Calculated properties

HSE06@PBE gives a 2D slab of ordered Al0.625Ga0.375Te0.5Se0.5 (remark: doubtful) an ionization potential (IP) of 5.46 eV. rSCAN predicts that In2CS(11-20) (space group R3m, rhombohedral) (7.6 Å film) has an ionization potential (IP) of 5.12 eV. PBE predicts that ordered Ga0.2Al0.8As(100) (space group I-4, tetragonal) (4.5 Å film) has an ionization potential (IP) of 4.51 eV. HSE06@PBE predicts that ordered GaP0.5As0.5(110) (space group Pmc2_1, orthorhombic) (3.4 Å film) has an ionization potential (IP) of 5.89 eV. LDA gives a sheet of MoSeTe (space group R3m) (2 layers) (remark: doubtful) an ionization potential (IP) of 5.71 eV. HSE06@PBE gives the (110) surface of GaTaO4 (space group I41/amd) (9.1 Å film) an ionization potential (IP) of 8.82 eV. LDA gives a 2D slab of ScGe2SbS5 (space group P3m1, trigonal) (1 layer) (remark: doubtful) an ionization potential (IP) of 6.64 eV. PBEsol predicts that a sheet of W3Te5Se (remark: doubtful) has an ionization potential (IP) of 4.72 eV. LDA gives B3P2Sb(11-20) (space group P3m1, trigonal) (6.8 Å film) an ionization potential (IP) of 5.10 eV. HSE06 gives a sheet of PbSn3O4 (space group Pmm2) (2 layers) (remark: doubtful) an ionization potential (IP) of 5.43 eV. LDA predicts that a 2D slab of BiVC2 (remark: doubtful) has an ionization potential (IP) of 6.16 eV. PBE gives the (110) surface of Na2Te (space group Fm-3m) (12.9 Å film) an ionization potential (IP) of 4.63 eV. r2SCAN+D3(BJ) gives fluorite CdF2(110) (space group Fm-3m, cubic) (21.0 Å film) an ionization potential (IP) of 7.64 eV. Measurements on CdF2 (Fm-3m) find an ionisation energy of 11.7 eV (photoemission threshold, Ar-sputtered and annealed surface, UPS). RPBE+D3 predicts that a 2D slab of ordered Cd0.5Zn0.5Cl2 (space group C2/m, monoclinic) (2 layers) has an ionization potential (IP) of 7.75 eV. PBE0@PBE predicts that ordered Hf0.5Zr0.5O2(100) (space group Pmmn, orthorhombic) (3.6 Å film) has an ionization potential (IP) of 7.65 eV. LDA predicts that a 2D slab of Sb2S3 (space group Pnma, orthorhombic) (2 layers) has an ionization potential (IP) of 5.56 eV.